TiSi2 (Cmcm), Br migration by the interstitial mechanism, at rest Br takes a site of Si and pushes that atom out / r2SCAN meta-GGA (remark: not checked against measurements; the lowest interstitial has a host atom off its site, which may take a high barrier to reach; the small cell strains the saddle, raising its energy; one hop wasn't confirmed by a DFT saddle, so a barrier may be higher; a lower path may have been missed; reaching this path from the most stable site may cost more) / migration barrier for diffusion within the (010) plane (without zero-point energy) 1.56 eV / migration barrier for diffusion within the (010) plane (with zero-point energy) 1.55 eV
Mo₂C (No. 60), interstitial S diffusion, at rest S takes a site of C and pushes that atom out / r2SCAN+rVV10 on rescaled r2SCAN geometries (remark: not checked against measurements; the lowest interstitial has a host atom off its site, which may take a high barrier to reach; in the undisturbed crystal it would dissolve less, bind to vacancies more strongly and perhaps move faster; reaching this path from the most stable site may cost more) / migration barrier for diffusion within the (010) plane (without zero-point energy) 2.38 eV / migration barrier for diffusion within the (010) plane (with zero-point energy from r2SCAN) 2.36 eV